Compound	Space group	Method	Result
PdGeF8	#15	PBE	calculated band gap 1.19 eV
rubidium beryllium titanium oxide Rb2BeTiO4	#20	r2SCAN	calculated band gap 4.87 eV
intermetallic Co3Ni	#221	PBE	density 8.97 g/cm³; cohesive energy 4.95 eV/atom; states at Fermi level 1.19 per eV per atom
Hg4AsSeI	R3m	r2SCAN+rVV10	magnetic moment 0.00 μB/atom
barium rhodium tantalum selenide Ba2RhTaSe6	#164	a learned potential, harmonic, on a structure that the potential relaxed and DFT didn't	lowest optical phonon at Γ (negative if imaginary) by a learned potential 24 cm⁻¹; highest phonon at Γ without the LO shift by a learned potential 248 cm⁻¹; lowest phonon among the waves that double the cell (negative if imaginary) by a learned potential -26 cm⁻¹; most imaginary phonon (negative, or 0 if there is none) by a learned potential -26 cm⁻¹; top of the phonon spectrum by a learned potential 255 cm⁻¹
europium rhenium boride EuRe2B6	#71	PBE	calculated band gap 0.00 eV
perovskite CrLuO3	-	HSE06	volume 10.6 Å³/atom
lutetium cobalt fluoride LuCoF6	#2	r2SCAN+U	largest atomic moment 3.18 μB; magnetisation 0.00 T; lead of parallel spins over the best other order -3 meV per magnetic atom
potassium bromide KBr3	#62	PBE	magnetic moment 0.00 μB/atom
TiLaN2F	#9	r2SCANh	formation energy -2.44 eV/atom
copper vanadium telluride Cu3VTe4	#42	r2SCAN	formation energy -0.23 eV/atom
Li2TeI4	#63	r2SCAN+D4	volume 37.8 Å³/atom